With r2SCAN, we obtain for glassy AlLaZrOx (Al:La:Zr = 35:35:30) (remark: a learned potential made the glass) a static dielectric constant ε0 of 18.248.

Calculations on glassy Ge–Si–Te–Se (31 at.% Ge, 22 at.% Si, 30 at.% Te and 17 at.% Se) with r2SCAN (remark: a learned potential made the glass) yield a static dielectric constant ε0 of 14.031.

Calculations on glassy Si-La-Ca-O-N (cation ratio Si:La:Ca = 60:21:19, N/(N+O) = 0.34) with r2SCAN (remark: a learned potential made the glass) yield a static dielectric constant ε0 of 12.122.

With r2SCAN, we obtain for glassy Ge–As–Se–S (8 at.% Ge, 28 at.% As, 59 at.% Se and 5 at.% S) (remark: a learned potential made the glass) a static dielectric constant ε0 of 9.922.

With r2SCAN, we obtain for glassy As–Sb–Se (31 at.% As, 31 at.% Sb and 38 at.% Se) (remark: a learned potential made the glass) a static dielectric constant ε0 of 23.760.

With r2SCAN, we obtain for glassy Si-Mg-O-N (cation ratio Si:Mg = 69:31, N/(N+O) = 0.5) (remark: a learned potential made the glass) a static dielectric constant ε0 of 8.446.

Calculations on amorphous Si54Ca46 oxynitride with 10% N with r2SCAN (remark: a learned potential made the glass) yield a static dielectric constant ε0 of 9.007.

With r2SCAN, we obtain for glassy TaTiOx (Ta:Ti = 80:20) (remark: a learned potential made the glass) a static dielectric constant ε0 of 18.272.

Calculations on amorphous In51Zn39W10 oxide with r2SCAN (remark: a learned potential made the glass) yield a static dielectric constant ε0 of 16.564.

Calculations on amorphous Al75La25 oxynitride with 11% N with r2SCAN (remark: a learned potential made the glass) yield a static dielectric constant ε0 of 13.018.

With r2SCAN, we obtain for glassy Ge–Sb–Se (31 at.% Ge, 31 at.% Sb and 38 at.% Se) (remark: a learned potential made the glass) a static dielectric constant ε0 of 26.025.

With r2SCAN, we obtain for glassy silicon hafnium zirconium oxide (Hf/(Si+Hf+Zr) = 0.36, Zr/(Si+Hf+Zr) = 0.27) (remark: a learned potential made the glass) a static dielectric constant ε0 of 13.408.

Calculations on amorphous Hf95Zr5 oxide with r2SCAN (remark: a learned potential made the glass) yield a static dielectric constant ε0 of 19.274.

Calculations on glassy SnGaZnOx (Sn:Ga:Zn = 67:27:6) with r2SCAN (remark: a learned potential made the glass) yield a static dielectric constant ε0 of 13.730.

Calculations on glassy HfZrTaSiOx (Hf:Zr:Ta:Si = 57:23:15:5) with r2SCAN (remark: a learned potential made the glass) yield a static dielectric constant ε0 of 20.017.

Calculations on glassy tin zinc indium oxide (Sn0.4Zn0.39In0.21O1.505) with r2SCAN (remark: a learned potential made the glass) yield a static dielectric constant ε0 of 14.337.